DFT results

crystal, symmetry, system, method, density of states within about 0.2 eV of the Fermi level [states/eV per atom], energy relative to the unstrained cell [meV/atom], "mean in-plane stress, positive in tension [GPa]"
Zr6CN3, R3, -1.5% biaxial strain in the (0001) plane, r²SCAN, 0.593, 8.858, -6.439